Simulation summary

## interstitial O atom at the boundary between fcc Rh grains meeting on (1 -4 1)/(-11 -4 5), asymmetric Σ27, 35.4°, site ranked 132 of 146 from the most stable by a learned potential, 1.09 solute atoms per nm²
GGA-PBEsol results
remark: not checked against measurements
segregation energy, E_seg = E(segregated) − E(most stable site in bulk Rh): -0.20 eV

## gas-phase reaction AsH2(OEt) → AsH2(OH) + C2H4
PBE0-D3(BJ) results
absolute value of the TS imaginary frequency: 1714 cm-1
interatomic distance between carbon and hydrogen in the transition state, for the bond that breaks: 1.413 angstrom
interatomic distance between oxygen and carbon in the transition state, for the bond that breaks: 1.870 angstrom
TS O-H bond distance (bond being made): 1.231 angstrom